Computed values

r2SCAN+rVV10 predicts that the Pt(111)/PbTe(100) interface (remark: this method failed a lab check: work of separation) has a work of interfacial separation of 1.79 J m⁻².

r2SCAN+rVV10 gives bilayer NbSeS (remark: this method failed a lab check: work of separation) an interlayer separation energy of 0.392 J m⁻².